Calculated properties

the gas-phase ion-pair formation e⁻ + TiO(OH)2 → TiO(OH)⁺ + OH⁻ + e⁻ | r²SCAN-D4//ωB97X-D3(BJ) (remark: not checked against measurements) | 0 K thermochemical limit for the reaction 10.68 eV
the gas-phase dissociative electron attachment e⁻ + GeMe3(O2CH) → GeMe3 + O2CH⁻ | r²SCAN-D4//ωB97X-D3(BJ) (remark: not checked against measurements) | 0 K thermochemical limit for the reaction 1.01 eV
gas-phase dissociative electron attachment e⁻ + CuCp(PF3) → CuCp⁻ + PF3 | B2GP-PLYP-D3(BJ)//ωB97X-D3(BJ) (remark: not checked against measurements; a structure keeps a stray imaginary mode) | 0 K thermochemical limit for the reaction 1.30 eV
gas-phase ZrF4⁺ production via e⁻ + ZrF4(CO) → ZrF4⁺ + CO + 2e⁻ | r²SCAN-D4//ωB97X-D3(BJ) (remark: not checked against measurements) | 0 K thermochemical limit for the reaction 13.75 eV
gas-phase dissociative ionization e⁻ + TiCpF2 → TiCpF + F⁺ + 2 e⁻ | PBE0-D3(BJ)//ωB97X-D3(BJ) (remark: not checked against measurements) | 0 K thermochemical limit for the reaction 23.44 eV
gas-phase dissociative electron attachment e⁻ + InMe2(OMe) → InMe2 + OCH3⁻ | CCSD(T)//ωB97X-D3(BJ) (remark: not checked against measurements) | 0 K thermochemical limit for the reaction 1.94 eV
loss of a neutral Fe atom on electron ionization of gaseous Fe(NO) to leave NO⁺ and 2 free electrons | r²SCAN-D4//ωB97X-D3(BJ) (remark: not checked against measurements; a ground state's spin is unsure) | 0 K thermochemical limit for the reaction 11.52 eV
electron-impact ion-pair formation from gas-phase RuF2(CO)2 producing RuF2(CO)⁻ and CO⁺ | PBE0-D3(BJ)//ωB97X-D3(BJ) (remark: not checked against measurements; a ground state's spin is unsure) | 0 K thermochemical limit for the reaction 12.70 eV